EAM (force field) predicts that AlCu₂Pt₃Ti₄ (Amm2) has a transverse wave speed cT in a polycrystalline solid of 1.878 km/s and a Debye temperature (elastic) of 254.4 K.